{"formula": "CuSrAs2O7", "sg": "P21/c", "xc": "r²SCAN+U", "Sr-site Vzz [×10²¹ V/m²]": 3.39, "EFG asymmetry (Sr)": 0.88, "Sr quadrupolar coupling constant CQ (absolute value) [MHz]": 25.0, "highest NQR transition frequency for Sr [MHz]": 3.90, "Cu-site Vzz [×10²¹ V/m²]": -17.4, "EFG asymmetry (Cu)": 0.11}
{"formula": "Ag2BaSiF8", "sg": "P2/m", "xc": "r²SCAN", "Si-site Vzz [×10²¹ V/m²]": 0.58, "EFG asymmetry (Si)": 0.83}
{"formula": "YbLiF4", "sg": "I41/a", "xc": "r²SCAN", "Li-site Vzz [×10²¹ V/m²]": 0.108, "EFG asymmetry (Li)": 0.00, "Li quadrupolar coupling constant CQ (absolute value) [MHz]": 0.104, "highest NQR transition frequency for Li [MHz]": 0.052, "F-site Vzz [×10²¹ V/m²]": -3.61, "EFG asymmetry (F)": 0.52}
{"formula": "ZnCe2SrN4", "sg": "Cmcm", "xc": "r²SCAN", "Sr-site Vzz [×10²¹ V/m²]": -2.48, "EFG asymmetry (Sr)": 0.47, "Sr quadrupolar coupling constant CQ (absolute value) [MHz]": 18.3, "highest NQR transition frequency for Sr [MHz]": 2.99, "Ce-site Vzz [×10²¹ V/m²]": 10.4, "EFG asymmetry (Ce)": 0.04}